Calculations on Fe2Hf3In in P4/mmm with r2SCAN+rVV10 yield a near-Fermi-level density of states (DOS, window half-width ≈ 0.2 eV) of 0.549 states/eV per atom.
Calculations on a sheet of SbSe in C2/m (1 layer) with r2SCAN+D3(BJ) yield a near-Fermi-level density of states (DOS, window half-width ≈ 0.2 eV) of 0.016 states/eV per atom.
With r2SCAN+D3(BJ)+SOC, we obtain for Cu2LaZn4 in I4/mmm a near-Fermi-level density of states (DOS, window half-width ≈ 0.2 eV) of 0.274 states/eV per atom.
With GGA-PBEsol, we obtain for the L21 InMnNi2 (110) surface (4.2 Å film) a near-Fermi-level density of states (DOS, window half-width ≈ 0.2 eV) of 0.699 states/eV per atom, a spin polarization ratio near the Fermi energy of -13.03 % and a largest single-site spin moment (m_max) of 3.670 Bohr magnetons.
Calculations on the BaFMnP (100) surface in P4/nmm (3.9 Å film) with r²SCAN yield a near-Fermi-level density of states (DOS, window half-width ≈ 0.2 eV) of 0.232 states/eV per atom, a spin polarization ratio near the Fermi energy of -12.67 % and a largest single-site spin moment (m_max) of 3.634 Bohr magnetons.
With GGA-PBEsol, we obtain for the Ag2Al3Cu7 (010) surface in Imm2 (11.1 Å film) (remark: doubtful) a near-Fermi-level density of states (DOS, window half-width ≈ 0.2 eV) of 0.301 states/eV per atom.
With optB88-vdW, we obtain for the NSr (001) surface in C2/m (13.3 Å film) a near-Fermi-level density of states (DOS, window half-width ≈ 0.2 eV) of 0.635 states/eV per atom.
With HSE12s, we obtain for the (110) surface of Sr5MgIn4 in P4/mmm (8.6 Å film) a near-Fermi-level density of states (DOS, window half-width ≈ 0.2 eV) of 0.742 states/eV per atom.
Calculations on the Al3CuRu2 (001) surface in Pmma (12.6 Å film) with r²SCAN yield a near-Fermi-level density of states (DOS, window half-width ≈ 0.2 eV) of 0.590 states/eV per atom.
Calculations on a nanosheet of CdI2-type Te2Ti (1 layer) with LDA yield a near-Fermi-level density of states (DOS, window half-width ≈ 0.2 eV) of 0.501 states/eV per atom.
Calculations on the AlAu5Zn4 (110) surface in P4/mmm (6.7 Å film) with WC (remark: doubtful) yield a near-Fermi-level density of states (DOS, window half-width ≈ 0.2 eV) of 0.293 states/eV per atom.
Calculations on a (110)-oriented slab of LaPt (about 13 Å thick, with Sc for the outermost La) with HSE06 yield a near-Fermi-level density of states (DOS, window half-width ≈ 0.2 eV) of 0.466 states/eV per atom.